formula & symmetry & functional & result \\
\hline
calcium tin cadmium oxide CaSnCd$_2$O$_4$ & Aem2 & HSE06 & calculated band gap 0.90 eV \\
CaAu$_4$Sn intermetallic & F-43m & PET-OMat-S (machine-learned potential) & bulk modulus 82 GPa \\